First-principles data

According to DFT-r2SCAN, Ti$_6$Ru$_7$Be (#148) has a bulk modulus of 228 GPa.
At the r2SCAN+rVV10 level, LiVO$_2$ (#8) (remark: the magnetic order is undecided) shows a magnetic moment of 0.00 μB per atom.
According to DFT-r2SCAN, LiTi$_{16}$Ta$_5$C$_{14}$O$_9$ (#8) has a bulk modulus of 143 GPa.
At the r2SCAN+U+rVV10 level, Ca2PbBiMn5AlO16 (Pm) shows a shear modulus of 54 GPa and a Young's modulus of 139 GPa.
At the DFT-r2SCAN level, β-Hf$_2$O(PO$_4$)$_2$ shows a formation energy of -3.12 eV per atom.
At the HSE06+D3 level, BiBS$_3$ (#148) shows a computed least direct gap of 1.67 eV, a computed band gap with spin-orbit coupling of 1.13 eV, a density of 4.87 g/cm³ and an energy above competing phases of 130 meV/atom.
At the DFT-r2SCAN level, Cr$_2$Ta$_2$S$_7$ (#143) shows a density of 5.48 g/cm³, an energy above competing phases of 80 meV/atom, a cohesive energy of 5.02 eV/atom and a states at Fermi level of 0.18 per eV per atom.
According to DFT-HSE06, Ge$_2$Se$_3$S (#24) has a computed least direct gap of 2.15 eV.
According to DFT-r2SCAN, CsPd$_5$AlS$_2$ (#123) has a formation energy of -0.72 eV per atom.
According to the study of a defect (r2SCAN+rVV10, against HSE06's band edges, with one trapped carrier's self-interaction removed), Li at the Mg position in PbMgCl$_6$ (#163) has a dopant's formation energy in mid-gap of 0.65 eV.
At the HSEsol level, Pb$_{12}$Ti$_{11}$TcO$_{35}$F (#42) shows a computed band gap of 1.26 eV.
According to r2SCAN+rVV10, a neutral In monovacancy in Li$_2$Tl$_3$AgIn$_6$Se$_{12}$ (#8) has a change of the net moment by a vacancy of 0.00 μB.